DD-r2SCAN gives O on N's site next to interstitial H in wurtzite GaN (P63mc) (net spin 0 μB at charge +2 and 1 μB at charge +1, in a metastable form at charge +2) (remark: one charge is never the lowest (negative U); the pair isn't bound at some charges) an ε(+2/+1) − E_v of 3.09 eV and an E_c − ε(+2/+1) of 0.60 eV.
DFT-r2SCAN gives interstitial-type O defect near the boundary of non-crystalline HfO2 on non-crystalline InGa3Zn2O8 (3.1 Å inward from interface 1 in amorphous HfO2, bonded to 1 Hf + 2 O at q = +2 and to 4 Hf at q = -2, Fermi level at a-InGa3Zn2O8 VBM, chemical potentials from O2 molecules) (remark: one site in one model; its depth differs with its charge; not checked against measurements) an E_form(q = +2) of -0.81 eV.
transition-state theory on r2SCAN+rVV10 predicts that the etch step (*Ge)2GeF2 + HCl(g) → (*Ge)GeClF2 + *GeH (HCl breaking the Ge-Ge back bond; once the site has reacted with 1 F2) on dimerized Ge(100)-(2×1) with one terminal Ge-F bond per dimer atom (cell area 1.28 nm²) (remark: this method missed its lab check on barriers) has a base-10 logarithm of the reaction rate in s⁻¹ per unoccupied site, starting from the gaseous reactant at 1 Torr and 25 °C of -17.6, a base-10 logarithm of the reaction rate in s⁻¹ per unoccupied site, starting from the gaseous reactant at 1 Torr and 250 °C of -9.0, a base-10 logarithm of the reaction rate in s⁻¹ per unoccupied site, starting from the gaseous reactant at 1 Torr and 600 °C of -4.2, a decadic logarithm of the barrier-crossing rate constant in s⁻¹ from the adsorbed state at 25 °C of -12.7, a decadic logarithm of the barrier-crossing rate constant in s⁻¹ from the adsorbed state at 250 °C of -1.9 and a decadic logarithm of the barrier-crossing rate constant in s⁻¹ from the adsorbed state at 600 °C of 3.9.
HSE06 on r2SCAN geometries gives an O atom (bonded to 4 In; 3.50 Å from the defect) at interstitial H (charge +1; as a hydroxyl; nearest metals In at 2.6 Å, In at 2.7 Å, In at 2.7 Å, In at 2.8 Å and In at 2.8 Å) in non-crystalline In-Zn oxide of metal composition In:Zn = 5:1 (remark: such values missed their lab check; a learned potential made the glass) a ¹⁷O quadrupolar coupling constant C_Q of -2.58 MHz.
rev-vdW-DF2//r2SCAN+rVV10 predicts that CF3 on Si(111) terminated by one H atom per surface Si atom (coverage 0.87 per nm², reacted: CHF3 (with H from the surface, unbound)) (remark: not checked against measurements; other products may be lower) has a reaction energy for chemisorption from the gas, with reaction at the surface (negative = exothermic) of -1.34 eV.
DFT-r2SCAN predicts that Bi substituting for Si in beta-Si3N4 (#176) (relaxed off-site Bi, interstitial–vacancy-like configuration, defect charge -1) has an interatomic distance between Bi and the closest of the nitrogen atoms neighboring it or its unrelaxed position of 2.16 Å, a radial force constant for the shortest Bi–N contact (counting N atoms neighbouring Bi or its unrelaxed site) of 11.2 eV/Å², an interatomic distance from Bi to each of its 2nd to 3rd nearest N among the neighbours of Bi and of its original site of 2.19 Å, a k_stretch(Bi–N) for the 2nd–3rd nearest N neighbouring Bi or its starting site of 9.5 eV/Å², a d(Bi–N) for the 4th closest N atom among the neighbours of Bi and of its initial site of 3.63 Å and a stretching constant k(Bi–N) for the 4th nearest N among atoms neighboring Bi or its starting site of -0.9 eV/Å².
r2SCAN+rVV10 gives a single W atom adsorbed on Cu(110) at a biaxial strain of −3% (remark: not checked against measurements; the adatom is metastable, as it's lower once it enters or rearranges the surface; the adatom is partly embedded, or the surface buckles under it) an E_d (hopping, easiest direction) of 0.439 eV, an E_d (hopping, second easiest direction) of 2.156 eV and an activation barrier for atomic exchange between the adatom and the surface layer of 0.142 eV.
DFT-HSE06 predicts that a near-interfacial silicon vacancy in a SiO2/Si0.75Ge0.25 heterostructure ((001) orientation, Si0.75Ge0.25 strained in plane to match silicon) (2.2 Å into Si0.75Ge0.25 from interface no. 1, site having 1 Ge and 3 Si atoms as bonding partners) (remark: one site in one model; includes a wider rearrangement of the stack; the carrier is trapped on other atoms nearby; its rebonding leaves an atom further out short of a bond; not converged with the cell's size; this method missed its lab check) has a vertical trap level above E_V of Si0.75Ge0.25, charge state 0 → -1 of 0.95 eV, an E_rel (q: 0 → -1, after the vertical transition) of 0.16 eV, a vertical trap level above E_V of Si0.75Ge0.25, charge state -1 → 0 of 0.60 eV, an E_rel (q: -1 → 0, after the vertical transition) of 0.19 eV and a mass-weighted displacement ΔQ between charge states 0 and -1 of 2.7 amu^½ Å.
DFT-r2SCAN predicts that Rh substituting for W in W2C (#162) (remark: not checked against measurements) has a defect formation energy of dissolved Rh, chemical potentials fixed by bulk Rh and bulk W of 0.58 eV.
r2SCAN ΔSCF on r2SCAN+rVV10 geometries gives a C atom (bonded to 2 H, O and C; one of 4 alike) of intact adsorbed Si(OEt)4 on bare cubic TaN(100), distorted (coverage 0.65 per nm²) (remark: not checked against measurements; the thin slab distorts; the surface is metastable, as it has a lower form; the slab is probably too thin, so it may be 0.4 eV off) an initial-state part of the C 1s shift (relative to C bonded to 2 H, O and C in gaseous Si(OEt)4, after adding the adsorbate-free surface's work function) of 0.85 eV.
HSE06 (relaxed in HSE06) predicts that interstitial O in amorphous In-Zn oxide (In:Zn = 1:5) (at a site where it rests at charge 0 as a peroxide ion, with O bonded to In at 2.16 Å, In at 2.21 Å, and O bonded to Zn at 1.97 Å, Zn at 2.00 Å) (remark: a learned potential made the glass; not checked against measurements, and a related check on crystals missed; one site in one model; includes a lasting rearrangement of the glass) has an ε(0/-2) − E_v of 1.09 eV.
r2SCAN-D4/SMD//B3LYP-D4 gives OH⁻-induced splitting of Ge(OH)3-OGe(OH)3 (GeO2 model cluster) at its Ge–O bond under aqueous conditions (4 additional explicit H₂O, etchant at 1 mol L⁻¹, associative reaction path) (remark: this method missed its lab check; the change with temperature is unreliable) a log10 of the per-bond transition state theory rate in s⁻¹ at 80 °C in 1 M etchant of 8.1.